First-principles data

NbTiLaO6 (C2), hole carriers; HSE06 + SOC; thermoelectric power at 600 K and a carrier density of 1e+18 cm⁻³ 790 uV/K; thermoelectric power at 600 K and a carrier density of 1e+19 cm⁻³ 592 uV/K; thermoelectric power at 600 K and a carrier density of 1e+20 cm⁻³ 395 uV/K; thermoelectric power at 600 K and a carrier density of 1e+21 cm⁻³ 207 uV/K
Ca2Ba2P2Se (I4/mmm), n-type conduction; HSE06 + SOC; thermoelectric power at 600 K and a carrier density of 1e+18 cm⁻³ -488 uV/K; thermoelectric power at 600 K and a carrier density of 1e+19 cm⁻³ -293 uV/K; thermoelectric power at 600 K and a carrier density of 1e+20 cm⁻³ -126 uV/K